First-principles data

DFT-PBEsol gives As replacing S (AsS) in Li6S2Se (C2/m, monoclinic) (site fraction 1/8) a unit-cell edge length a of 5.774 Å, a cell parameter along the b axis of 5.777 Å, a unit cell dimension c of 9.186 Å, an average distance from the impurity site to the 8 nearest atoms of 2.568 Å and a volumetric strain based on volume per atom of 1.789 %.
DFT-r2SCAN gives Se replacing S (SeS) in Hg2STe (I-42d, tetragonal) (site fraction 1/8) a unit-cell edge length a of 6.276 Å, a unit cell dimension c of 12.47 Å, an average distance from the impurity site to the 4 nearest atoms of 2.683 Å and a volumetric strain based on volume per atom of 0.810 %.
r2SCAN+D3(BJ) predicts that As replacing Se (AsSe) (next to 3 Zr) in Sn3ZrS6Se2 (P3m1, trigonal) (site fraction 1/6) has a unit-cell edge length a of 3.698 Å, a unit cell dimension c of 23.84 Å, an average distance from the impurity site to the 3 nearest atoms of 2.671 Å and a volumetric strain based on volume per atom of -1.095 %.
DFT-r2SCAN predicts that Zn replacing Mg (ZnMg) in MgCa2Ba (P4/mmm, tetragonal) (site fraction 1/8) has a unit-cell edge length a of 3.970 Å, a unit cell dimension c of 10.60 Å, an average distance from the impurity site to the 8 nearest atoms of 3.306 Å and a volumetric strain based on volume per atom of -1.426 %.
DFT-r2SCAN predicts that Ga6In2P3As5 (P1, triclinic) has a unit-cell edge length a of 4.023 Å, a cell parameter along the b axis of 9.017 Å and a unit cell dimension c of 10.66 Å.
DFT-r2SCAN predicts that Nb replacing Sc (NbSc) (8-fold site) in InZn2Sc3 (P4/mmm, tetragonal) (site fraction 1/12) has a unit-cell edge length a of 3.341 Å, a unit cell dimension c of 10.44 Å, an average distance from the impurity site to the 8 nearest atoms of 2.808 Å and a volumetric strain based on volume per atom of -1.536 %.
DFT-r2SCAN predicts that Al replacing Sn (AlSn) (3-fold site) in Sn2Ge2STe3 (R3m, rhombohedral) (site fraction 1/8) has a unit-cell edge length a of 4.235 Å, a unit cell dimension c of 43.37 Å, an average distance from the impurity site to the 3 nearest atoms of 2.316 Å and a volumetric strain based on volume per atom of -2.221 %.
DFT-PBEsol gives Au replacing Pt (AuPt) (site 3 of 3) in Ga3Pt4CaSr2 (C222, orthorhombic) (site fraction 1/12) a unit-cell edge length a of 6.174 Å, a cell parameter along the b axis of 5.979 Å, a unit cell dimension c of 11.25 Å, an average distance from the impurity site to the 5 nearest atoms of 2.884 Å and a volumetric strain based on volume per atom of 1.446 %.
DFT-r2SCAN gives Cd4Se3Te (Pm, monoclinic) a unit-cell edge length a of 7.207 Å, a cell parameter along the b axis of 4.414 Å and a unit cell dimension c of 7.640 Å.
DFT-PBEsol gives a (101) film of TaAu (about 12 Å thick ({111} on the underlying cubic axes)) a unit-cell edge length a of 2.868 Å, a cell parameter along the b axis of 5.026 Å, an average nearest-neighbor distance ⟨dNN⟩ of 2.799 Å and a distance between the outermost atomic planes of 9.454 Å.
DFT-r2SCAN predicts that Li substituting for Ni in B20 NiSi (P213) (1 in 16) has a unit-cell edge length a of 4.477 Å, an average distance from the impurity site to the 7 nearest atoms of 2.443 Å and a volumetric strain based on volume per atom of 0.852 %.
DFT-r2SCAN gives V3C (Cmcm, orthorhombic) a unit-cell edge length a of 2.978 Å, a cell parameter along the b axis of 8.471 Å and a unit cell dimension c of 6.799 Å.
DFT-r2SCAN predicts that Cl replacing Te (ClTe) (site 3 of 4) in CsTe4 (P21/c, monoclinic) (site fraction 1/32) has a unit-cell edge length a of 7.973 Å, a cell parameter along the b axis of 7.391 Å, a unit cell dimension c of 14.39 Å and a volumetric strain based on volume per atom of -0.502 %.
DFT-r2SCAN gives TlLiCs2Cl6 (Fm-3m, cubic) a unit-cell edge length a of 10.43 Å.
DFT-r2SCAN gives Y replacing La (YLa) (site 2 of 2) in Pt2CoIrLa6 (R3, rhombohedral) (site fraction 1/24) a unit-cell edge length a of 7.257 Å, an average distance from the impurity site to the 4 nearest atoms of 2.861 Å and a volumetric strain based on volume per atom of -0.661 %.
DFT-HSE06 predicts that S replacing O (SO) (2-fold site) in Ga2CaAs2O7 (R32, rhombohedral) (with 4.76% sulfur) has a unit-cell edge length a of 5.188 Å, a unit cell dimension c of 24.46 Å, an average distance from the impurity site to the 2 nearest atoms of 2.198 Å and a volumetric strain based on volume per atom of 3.203 %.